Simulation summary

Within optB88-vdW, Ir2CuAl6 [P-3m1] is found to have a density of electronic states g(E) within roughly 0.2 eV on either side of the Fermi level of 0.443 states/eV per atom.

CuInSnTe4 [I-4] was studied in LDA, where its lowest Γ-point phonon frequency excluding acoustic modes (imaginary reported as negative) equals 49.35 cm⁻¹.

YZrPt4Al2 [P-6m2] was studied in WC, where its density of electronic states g(E) within roughly 0.2 eV on either side of the Fermi level equals 0.566 states/eV per atom.

YRuRh2C [P4/mmm] was studied in r2SCAN+D3(BJ)-ATM, where its density of electronic states g(E) within roughly 0.2 eV on either side of the Fermi level equals 0.623 states/eV per atom.

Within AM05, Sr2Ca2Bi2S [I4/mmm] (under uniaxial strain of -4.5% in the [001] direction) is found to have an E(ε) − E(0) of 18.97 meV per atom and a uniaxial stress (+ tensile, − compressive) of -4.247 GPa.

TaVCu6Zn4 [I4/mmm] (+3.6% shear, axes [110] and [001]) was studied in r2SCAN+SOC, where its density of electronic states g(E) within roughly 0.4 eV on either side of the Fermi level equals 0.473 states/eV per atom, its E(ε) − E(0) equals 5.319 meV per atom and its shearing stress equals 3.680 GPa.

LaCuO3 [R-3c] (-1.5% biaxial strain in the (10-10) plane, other dimensions held) was studied in PBEsol (remark: without LO-TO splitting), where its highest-frequency Γ mode without LO–TO splitting equals 633 cm⁻¹.

Within r²SCAN, SrYZn4 [Immm] is found to have a lowest Γ-point phonon frequency excluding acoustic modes (imaginary reported as negative) of -35.81 cm⁻¹.

Within PBEsol, P-Ti3AlC is found to have a formation energy from the elements of -0.64 eV atom⁻¹.

Cu5Ge [R32] was studied in r²SCAN, where its formation energy from the elements equals 0.01 eV atom⁻¹.

Within r²SCAN, Rb2ZrClI3Br2 [Cm] is found to have a lowest Γ-point phonon frequency excluding acoustic modes (imaginary reported as negative) of 16.65 cm⁻¹, a one-third of the trace of the high-frequency dielectric tensor of 3.455 and an orientationally averaged refractive index in the long-wavelength limit of 1.859.

HfTiGe2C4 [P3m1] was studied in r2SCAN+D3(BJ), where its formation energy from the elements equals 0.09 eV atom⁻¹.

Within HSE06, Zr2NiGe [P2_1/m] is found to have a computed band-gap energy of 0.00 eV.

KLaSeTe [R3m] was studied in LDA, where its volume equals 32.9 Å³/atom.

Nb2PtAl3 [Cmmm] was studied in BEEF-vdW, where its lowest Γ-point phonon frequency excluding acoustic modes (imaginary reported as negative) equals 71.18 cm⁻¹.

K2Na3H5 [C2/m] was studied in r²SCAN (remark: without LO-TO splitting), where its highest-frequency Γ mode without LO–TO splitting equals 936 cm⁻¹.